Simulation summary

Crystal; Space group; System; Theory; E_form [eV]
TiAl13O7N9; Pm, no. 6; neutral missing nitrogen atom, N-rich chemical potentials; r2SCAN; 5.20
Bi4Ba11Te5; Cc, no. 9; neutral missing tellurium atom, Te-rich chemical potentials; r2SCAN+rVV10; 4.51
TaRuSr2O6; P2_1/c, no. 14; neutral missing oxygen atom, O-rich chemical potentials; r2SCAN; 5.11
YHgHf2N2; P63/mmc; neutral N vacancy, N-rich; r2SCAN; 4.70
CdGeTeO6; P312, no. 149; neutral missing oxygen atom, O-rich chemical potentials; r2SCAN; 2.96
ZrSm2PbO7; Imma, no. 74; neutral missing oxygen atom, O-rich chemical potentials; r2SCAN; 2.31
Ta3HfIn3Ba5O18; P2_1/m, no. 11; neutral missing indium atom, In-rich chemical potentials; r2SCAN; 0.38
LiNbO3-type ZnGeO3; R3c; neutral O vacancy, O-rich; r2SCAN; 4.61
Ba7Al2Se9; P312; neutral Se vacancy, Se-rich; r2SCAN+rVV10; 4.15
In8Cd8Ag5Li3S24; P2, no. 3; neutral missing silver atom, Ag-rich chemical potentials; r2SCAN; 1.30
Al3Y8AsO19; P2_1, no. 4; neutral missing oxygen atom, O-rich chemical potentials; r2SCAN; 2.90
Al2CdSiP4; Pmn2_1, no. 31; neutral missing cadmium atom, Cd-rich chemical potentials; r2SCAN; 3.64